formula	system	method	remark	result
amorphous In-Ga-O with In:Ga = 3:1	O atom (bonded to 3 In and 1 Ga at 2.02 to 2.64 Å), pristine, quenched model 5	LAK on r2SCAN geometries	such values missed their lab check; a learned potential made the glass	quadrupole coupling C_Q of ¹⁷O 2.43 MHz
amorphous In-Ga-Zn oxide (In:Ga:Zn = 1:1:2)	O atom (bonded to 2 Ga and 1 Zn; 2.90 Å from the defect) at an O vacancy (charge 0; the missing O was bonded to 2 Ga and 1 Zn; nearest metals Ga at 1.5 Å, Ga at 1.7 Å, Zn at 2.0 Å, Zn at 3.5 Å and Ga at 3.6 Å)	DFT-r2SCAN	such values missed their lab check; a learned potential made the glass	quadrupole coupling C_Q of ¹⁷O 5.10 MHz; field-gradient asymmetry η 0.55
amorphous In-Ga-Zn oxide (In:Ga:Zn = 5:1:6)	O atom (bonded to 1 In, 1 Ga and 2 Zn; to 1 In and 3 Zn without the defect; 2.64 Å from the defect) at an O vacancy holding one H (charge -1; as H on metal; the missing O was bonded to 1 In, 1 Ga and 2 Zn; nearest metals Ga at 1.5 Å, Zn at 1.9 Å, In at 2.0 Å, Zn at 2.7 Å and Zn at 2.8 Å)	LAK on r2SCAN geometries	such values missed their lab check; a learned potential made the glass; it may ionize in a larger cell; metals trap two of the electrons, and in HSE06 such forms are almost never as stable as charge +1	quadrupole coupling C_Q of ¹⁷O -1.95 MHz
amorphous 3:2:1 indium-gallium-zinc oxide	O atom (bonded to 3 In; to 4 In without the defect; 2.40 Å from the defect) at an O vacancy holding two H (charge +2; as one H on metal and a hydroxyl; the missing O was bonded to 2 In, 1 Ga and 1 Zn; nearest metals Zn at 1.8 Å, Ga at 1.9 Å, In at 2.8 Å, In at 2.8 Å and In at 3.2 Å)	HSE06 on r2SCAN geometries	such values missed their lab check; a learned potential made the glass; the sign means little, as η is near 1	quadrupole coupling C_Q of ¹⁷O -4.95 MHz
amorphous 1:4:1 indium-gallium-zinc oxide	O atom (bonded to 1 In and 2 Ga; 3.25 Å from the defect) at an O vacancy (charge +2; the missing O was bonded to 2 In and 1 Ga; nearest metals In at 2.3 Å, Ga at 2.7 Å, In at 2.8 Å, Ga at 3.1 Å and Ga at 3.3 Å)	LAK on r2SCAN geometries	such values missed their lab check; a learned potential made the glass	quadrupole coupling C_Q of ¹⁷O 4.85 MHz
amorphous 3:1:1 indium-gallium-zinc oxide	O atom (bonded to 3 In at 2.07 to 2.08 Å), pristine, quenched model 7	r2SCAN with semicore states	such values missed their lab check; a learned potential made the glass	quadrupole coupling C_Q of ¹⁷O 5.63 MHz
amorphous 2:1:2 indium-gallium-zinc oxide	O atom (bonded to 3 In and 1 Zn; 3.01 Å from the defect) at an O vacancy with one H 2.9 Å away (charge -1; as H on metal; the missing O was bonded to 2 Ga and 1 Zn; the metals nearest to the vacant site are In at 2.1 Å, In at 2.1 Å, Zn at 2.2 Å, Zn at 3.3 Å and Ga at 3.4 Å)	DFT-r2SCAN	such values missed their lab check; a learned potential made the glass; it may ionize in a larger cell; metals trap two of the electrons, and in HSE06 such forms are almost never as stable as charge +1; includes a lasting rearrangement of the glass; the sign means little, as η is near 1	quadrupole coupling C_Q of ¹⁷O 1.91 MHz; field-gradient asymmetry η 0.97
amorphous Ga-Zn-O with Ga:Zn = 1:5	O atom (bonded to 4 Zn; 3.18 Å from the defect) at an O vacancy holding two H (charge +2; as one H on metal and a hydroxyl; the missing O was bonded to 2 Ga and 1 Zn; nearest metals Ga at 1.7 Å, Zn at 2.0 Å, Ga at 2.9 Å, Zn at 3.0 Å and Ga at 3.3 Å)	HSE06 on r2SCAN geometries	such values missed their lab check; a learned potential made the glass	quadrupole coupling C_Q of ¹⁷O 2.36 MHz
amorphous Ga-Zn oxide (Ga:Zn = 2:1)	O atom (bonded to 2 Ga and 1 Zn; 2.93 Å from the defect) at an O vacancy (charge +2; the missing O was bonded to 3 Ga; nearest metals Ga at 2.5 Å, Ga at 3.3 Å, Zn at 3.3 Å, Zn at 3.4 Å and Ga at 3.5 Å)	DFT-r2SCAN	such values missed their lab check; a learned potential made the glass; includes a lasting rearrangement of the glass	quadrupole coupling C_Q of ¹⁷O 4.75 MHz; field-gradient asymmetry η 0.59
amorphous 2:1:3 indium-gallium-zinc oxide	O atom (bonded to 1 In and 3 Zn at 1.95 to 2.24 Å), pristine, quenched model 7	r2SCAN with semicore states	such values missed their lab check; a learned potential made the glass	quadrupole coupling C_Q of ¹⁷O -1.98 MHz
amorphous In-Zn-O with In:Zn = 5:1	O atom (bonded to 3 In and 1 Zn at 2.03 to 2.39 Å), pristine, quenched model 4	LAK on r2SCAN geometries	such values missed their lab check; a learned potential made the glass	quadrupole coupling C_Q of ¹⁷O 4.26 MHz
amorphous In-Ga oxide (In:Ga = 1:5)	O atom (bonded to 1 In and 2 Ga; 3.45 Å from the defect) at an O vacancy holding one H (charge +1; as H on metal; the missing O was bonded to 1 In and 2 Ga; nearest metals Ga at 1.7 Å, Ga at 1.8 Å, In at 2.6 Å, Ga at 3.3 Å and In at 3.7 Å)	DFT-r2SCAN	such values missed their lab check; a learned potential made the glass	quadrupole coupling C_Q of ¹⁷O 3.69 MHz; field-gradient asymmetry η 0.81